Computed values

## a 5-atom Sn cluster on Ru(0001), lowest form found, unreacted with the surface
DFT-PBEsol results
remark: the same calculation in r2SCAN+rVV10 missed its lab check
cluster binding energy per atom vs. separated adatoms on the surface (positive = bound): 0.19 eV
reaction energy for cluster(N) → cluster(N−1) + isolated adatom, all adsorbed: 0.18 eV
splitting energy into 3-atom + 2-atom adsorbed clusters: 0.24 eV